First-principles data

compound	space group	case	theory	result
AgCo(SO₄)₂	P1̄	-	r2SCAN+U	formation energy -1.3 eV per atom
Na₃NpO₄(OH)₂·2H₂O	P2₁/c	-	r²SCAN	distance to the convex hull 5 meV per atom; cohesive energy Ec 4.19 eV per atom; density 3.87 g/cm^3; formation enthalpy with spin-orbit coupling -1.744 eV per atom
Li₂PaBr₆	P3̄1c	-	r2SCAN+rVV10 shifted to the HSE06 gap	real part of the refractive index at 589 nm with the electric field perpendicular to c 1.86; nc(589 nm) 1.82
HfTaC	P3m1	-	r²SCAN	R at λ = 450 nm 40 %; R at λ = 550 nm 46 %; R at λ = 633 nm 45 %; R at λ = 650 nm 45 %
Ag₅BiS₄	Pmmn	-	r²SCAN	average electron effective mass 0.26 m₀
La₂InSb₄	P4̄m2	-	r2SCAN+rVV10	In 5p orbital occupancy per atom 1.9; Sb 5s orbital occupancy per atom 1.6; centroid of the occupied Sb 5s PDOS (EF = 0) -9.46 eV; Sb 5p orbital occupancy per atom 3.4; centroid of the occupied Sb 5p PDOS (EF = 0) -2.76 eV
ordered Sn₀.₅Ge₀.₅O₂	I4₁md	119Sn Mössbauer parameters	r²SCAN	δIS (Sn, rel. to CaSnO₃ or SnO₂) 0.02 mm/s; ΔEQ(Sn) -0.71 mm/s; Vzz(Sn) 8.27 ×10²¹ V/m²; ηQ(Sn) 0.42
Sc₅Ag₃	P6₃/mcm	-	r²SCAN	hyperbolic window width 0.00 eV; interband ε2 averaged over 800–2500 nm 37
Mg₁₃Ag₃	P6̄m2	-	r²SCAN	real permittivity ε′ at 633 nm -31; imaginary dielectric function ε2(633 nm) 20
LuNiSi₂	Cmcm	-	r²SCAN	bulk modulus B0 138 GPa
NiPtAl	I4mm	-	r²SCAN	hyperbolic window width 0.00 eV; interband ε2 averaged over 800–2500 nm 35
MoNiP₈	P3̄1c	-	r²SCAN	L* 76; CIELAB a* 1; color parameter b* 1; CIELAB chroma 2